Calculated properties

MoHfCN in I-4m2 by GGA-PBEsol => D(E) averaged from about 0.2 eV below to about 0.2 eV above EF 0.561 states/eV per atom
rhombohedral Bi₂CaPd₄Zr in R3̄m by WC => D(E) averaged from about 0.2 eV below to about 0.2 eV above EF 0.253 states/eV per atom
CGePbTe, sheet, +2% biaxial strain in its plane by rSCAN => D(E) averaged from about 0.2 eV below to about 0.2 eV above EF 0.233 states/eV per atom, average in-plane stress (tensile positive) 4.420 N/m
trigonal Al₂LaO₆Ti in P3m1 by r2SCAN+rVV10 => D(E) averaged from about 0.2 eV below to about 0.2 eV above EF 0.211 states/eV per atom
antiperovskite Cr₃GaN, -3.6% biaxial strain in the (001) plane, other dimensions held by r2SCAN meta-GGA => D(E) averaged from about 0.2 eV below to about 0.2 eV above EF 0.832 states/eV per atom, energy relative to the unstrained structure 64.71 meV atom⁻¹, average in-plane normal stress (+ tensile, − compressive) -28.95 GPa
trigonal BiCuSe₂ in P3m1 by vdW-DF-C09 => D(E) averaged from about 0.2 eV below to about 0.2 eV above EF 0.397 states/eV per atom, average Fermi velocity 4.013 10⁵ m/s
orthorhombic Co₃Fe₄Ni in Cmmm by DFT-LDA => D(E) averaged from about 0.2 eV below to about 0.2 eV above EF 1.102 states/eV per atom, electron spin polarization in an energy window around EF -71.81 %, largest atomic spin magnetic moment 2.709 μB
tetragonal Al₃GaP₄ in I422, at 3 GPa by revPBE => D(E) averaged from about 0.2 eV below to about 0.2 eV above EF 0.394 states/eV per atom
trigonal Al₅CuNiPt₂ in P3m1, at 3 GPa by RPBE => D(E) averaged from about 0.2 eV below to about 0.2 eV above EF 0.526 states/eV per atom
tetragonal Ga₂O₂Se in I4/mmm by DFT-LDA => D(E) averaged from about 0.2 eV below to about 0.2 eV above EF 0.182 states/eV per atom
orthorhombic NbO₄Ti in Cmmm, +3% uniaxial strain along [001] by GGA-PBE => D(E) averaged from about 0.2 eV below to about 0.2 eV above EF 0.671 states/eV per atom, energy relative to the unstrained structure 8.072 meV atom⁻¹, uniaxial stress (+ tensile, − compressive) 7.693 GPa
Nb₂Se₃Te, sheet, +2% biaxial strain in its plane by r2SCAN meta-GGA => D(E) averaged from about 0.2 eV below to about 0.2 eV above EF 0.774 states/eV per atom